Calculated properties

Formula & Space group & Method & Result \\
\hline
V$_{12}$MnGa$_{3}$ & Pmmm & DFT-r2SCAN & mean Bader charge (V) 0.39 e; mean Bader charge (Mn) -1.09 e; mean Bader charge (Ga) -1.18 e \\
SrLaAu & Cmcm & DFT-r2SCAN & elastic constant (C44) 16.5 GPa; elastic constant (C55) 17.1 GPa; elastic constant (C66) 17.8 GPa \\